Computed values

Zn2OH(OH) (Pmn21)
functional: an optimally tuned hybrid (PBE-based, with a spin-orbit correction)
min. direct gap minus E_g (optimally tuned hybrid DFT): 0.55 eV

NaCl-type cadmium sulfide
functional: r2SCAN+rVV10
D_calc: 6.00 g/cm³
energy relative to the most stable decomposition products: 38 meV/atom
cohesive energy E_c: 2.95 eV/atom
experiment: CdS (P63mc): cohesive energy = 538 kJ/mol (heats of formation); CdS (greenockite, P63mc): density = 4.824 g/cm³ (calculated from cell, X-ray cell)

rhombohedral SrCa₂WO₆ (R3), (112̄0) face, against: GaN
functional: HSE06, as a correction to r2SCAN
remark: a learned potential puts a cut that couldn't be used 0.24 J/m² lower
IP (HSE06): 7.49 eV
HSE06 electron affinity: 2.50 eV

Ba4Mn3Ga(P2O7)4 (P1)
functional: r2SCAN+U
ΔE_f: -2.7 eV/atom

rhombohedral CsCo₃In₄ (R3̄m)
functional: r2SCAN+rVV10
remark: the magnetic order is undecided
highest magnetic moment on any atom: 1.72 μ_B
magnetization: 0.29 T
abs(P(E_F)): 23 %
magnetic energy difference ΔE = E_other − E_FM (lowest-energy other order): 0.0 meV per magnetic atom

tetragonal TaCoNi₂ (I4/mmm), (112) face
functional: RPBE
E_ad of H using RPBE: -0.63 eV
E_ad of N using RPBE: -0.61 eV
DFT-RPBE ΔΔE_ads(H − N): -0.02 eV

Cs2PbW3O12 (R32)
functional: r²SCAN
calculated bandgap: 3.0 eV

monoclinic Ir₇CuGe₈ (Pm)
functional: r²SCAN
atomic volume: 16 A^3/atom